Calculations on a neutral Sr vacancy defect (v_Sr) in NaSr3TaO6 [R-3c] (44-atom cell, from the pure elements) with GGA-PBEsol yield a defect formation energy of 8.63 eV. With DFT-LDA, we obtain for neutral interstitial H (H_i) in RuRh2 [P-3m1] (27-atom cell, Ru-rich) (remark: doubtful: it includes the strain energy of another functional's geometry) a defect formation energy of -0.28 eV. With HSE, we obtain for a neutral Cr vacancy in V2MoCr [P4/mmm] (32-atom cell, from the pure elements) (remark: doubtful: it includes the strain energy of another functional's geometry) a defect formation energy of 2.45 eV. Calculations on a neutral Ni interstitial (Ni_i) in Hf2Ni2Si3 [P21/m] (28-atom cell, from the pure elements) with r²SCAN yield a defect formation energy of 1.67 eV. With HSE, we obtain for a neutral N vacancy defect (v_N) in GaAlNSb [Cc] (40-atom cell, from the pure elements) (remark: doubtful: it includes the strain energy of another functional's geometry) a defect formation energy of 2.01 eV. With optPBE-vdW, we obtain for neutral interstitial H (H_i) in PdCu2 [I4/mmm] (27-atom cell, Pd-rich) (remark: doubtful: it includes the strain energy of another functional's geometry) a defect formation energy of 0.49 eV. Calculations on neutral interstitial N (N_i) in Cu4Te2S [P21/m] (28-atom cell, from the pure elements) with vdW-DF-cx (remark: doubtful: it includes the strain energy of another functional's geometry) yield a defect formation energy of 1.57 eV. Calculations on neutral antisite Se on the As sublattice (Se_As) in Ba4AsSe2 [P21/m] (28-atom cell, from the pure elements) with N12 (remark: doubtful: it includes the strain energy of another functional's geometry) yield a defect formation energy of -1.04 eV. Calculations on neutral antisite Sr on the Ca sublattice (Sr_Ca) in Sr2CaAu2 [P4/mbm] (40-atom cell, from the pure elements) with r2SCAN+SOC (remark: doubtful: it includes the strain energy of another functional's geometry) yield a defect formation energy of 0.13 eV. Calculations on a neutral O interstitial in NaLuPd6O8 [Pm-3] (32-atom cell, from the pure elements) with r²SCAN yield a defect formation energy of 2.49 eV. With HSE, we obtain for a neutral Pd vacancy defect (Va_Pd) (site 3 of 5) in VCrPd14 [P4/mmm] (32-atom cell, from the pure elements) (remark: doubtful: it includes the strain energy of another functional's geometry) a defect formation energy of 1.09 eV. With r²SCAN, we obtain for neutral antisite Ni on the Ag sublattice (Ni_Ag) in NiAgIn4 [P4/mmm] (24-atom cell, from the pure elements) a defect formation energy of -0.29 eV. With r2SCAN-L, we obtain for a neutral Pd vacancy (site 3 of 4) in Mg2TaPd9 [P4/mmm] (24-atom cell, from the pure elements) (remark: doubtful: it includes the strain energy of another functional's geometry) a defect formation energy of 1.38 eV. Calculations on a neutral Zr vacancy defect (v_Zr) (site 2 of 3) in Zr3TiAs4 [P3m1] (32-atom cell, from the pure elements) with optB86b-vdW (remark: doubtful: it includes the strain energy of another functional's geometry) yield a defect formation energy of 2.99 eV. With MS-PBEl, we obtain for a neutral Pt-on-Al antisite in Zr3PtCu2Al3 [P31m] (27-atom cell, from the pure elements) (remark: doubtful: it includes the strain energy of another functional's geometry) a defect formation energy of -0.03 eV. With GGA-PBEsol, we obtain for a neutral Hf vacancy defect (v_Hf) in Hf2WTiO8 [C2] (36-atom cell, from the pure elements) a defect formation energy of 3.02 eV.